First-principles data

AlRh4La2Ge3 in #115 by DFT-r2SCAN -> interband ε2 (3 eV) 12, interband ε2 (5 eV) 7.8